Computed values

Q: What does HSE06 hybrid DFT give for Al2Ti (#65) (+4.5% shear strain between [100] and [001]) (remark: without LO-TO splitting)?
A: The highest zone-center phonon is 378 cm-1.

Task: estimate the r²SCAN+rVV10+SOC result for HgCd4SeTe4 (R3m) (-0.75% biaxial strain in the (0001) plane) (remark: doubtful: the gap is so narrow that the bands may be crossed or inverted).
Answer: computed smallest direct gap 0.091 eV

Q: What does HSE06 hybrid DFT give for Zr2Ru3Si (#164) (remark: doubtful: it includes the strain energy of another functional's geometry)?
A: The formation energy is -0.9 eV/atom.

Task: estimate the DFT-LDA result for C54 TiGe2 (remark: without LO-TO splitting).
Answer: highest zone-center phonon 323 cm-1